DFT results

reaction Ti(CH3CH(CH3)O)3* → Ti(CH3CH(CH3)O)2* + CH3CH(CH3)O* on N/Ti-terminated TiN(100) | optB88-vdW//rev-vdW-DF2 (remark: the same calculation in rev-vdW-DF2 missed its lab check) | transition-state energy relative to the adsorbed reactant: 1.32 eV
bond scission of adsorbed CH3C(CH2)C(CH3)CHO that gives CH3C(CH)C(CH3)CHO* and H* on ruthenium (10-15) | optB88-vdW//rev-vdW-DF2 (remark: the same calculation in rev-vdW-DF2 missed its lab check) | transition-state energy relative to the adsorbed reactant: 0.99 eV
reaction CH3C* → CH2C* + H* on Si-terminated ZrSi2(021) (axes c < a < b) | RPBE//rev-vdW-DF2 | transition-state energy relative to the adsorbed reactant: 1.03 eV
bond scission of adsorbed CH3C(O)CHC(CH2)O that gives CH2C(O)CHC(CH2)O* and H* on molybdenum (321) | RPBE//rev-vdW-DF2 | transition-state energy relative to the adsorbed reactant: 0.75 eV
bond scission in SiFI2* yielding SiI2* + F* on hexagonal MoSi2(10-11) terminated by Si atoms | optB88-vdW//rev-vdW-DF2 (remark: the same calculation in rev-vdW-DF2 missed its lab check; an adsorbate has partly split) | transition-state energy relative to the adsorbed reactant: 0.69 eV
elementary step cyclo[CH2CH2CHCHCH]* → c-C5H6* + H* on the silicon-terminated CoSi2(111) surface | rev-vdW-DF2 (remark: this method missed its lab check) | transition-state energy relative to the adsorbed reactant: 0.73 eV
the reaction cyclo[CH2CH2CH2CH2CH2CH2]* → cyclo[CH2CH2CH2CH2CH2CH]* + H* on Rh(111) | rev-vdW-DF2 (remark: this method missed its lab check) | transition-state energy relative to the adsorbed reactant: 0.64 eV | transition-state energy referenced to the vapor-phase reactant: -0.09 eV
dissociation of adsorbed Ta(CH3O)N into adsorbed Ta(CH3O) and adsorbed N on the N-terminated (10-11) surface of ε-TaN | rev-vdW-DF2 (remark: this method missed its lab check; the saddle has no imaginary mode on a rigid slab) | transition-state energy relative to the adsorbed reactant: 1.31 eV
bond-breaking step that turns adsorbed CH3C(O)CC(CH3)O into adsorbed CH3CCC(CH3)O plus oxygen adatom on Al/Ni-terminated NiAl(110) | RPBE//rev-vdW-DF2 | transition-state energy relative to the adsorbed reactant: 0.99 eV
elementary step Si3H8* + * → SiH3SiHSiH3* + H* on Mo3Si(110) with Si termination | rev-vdW-DF2 (remark: this method missed its lab check; it probably has a faster way to split) | transition-state energy relative to the adsorbed reactant: 0.43 eV | transition-state energy referenced to the vapor-phase reactant: -1.73 eV
bond-breaking step that turns adsorbed AlH2(CH2CHCH2) into adsorbed AlH(CH2CHCH2) plus hydrogen adatom on Al/Ir-terminated IrAl(110) | RPBE//rev-vdW-DF2 (remark: a bond is so stretched that an adsorbate may be little more than its pieces; the top lies below the separated reactants or products) | transition-state energy relative to the adsorbed reactant: 0.12 eV
bond-breaking step that turns adsorbed SiCl2CH3 into adsorbed SiClCH3 plus chlorine adatom on Ni/Si-terminated NiSi(111) | rev-vdW-DF2 (remark: this method missed its lab check) | transition-state energy relative to the adsorbed reactant: 0.25 eV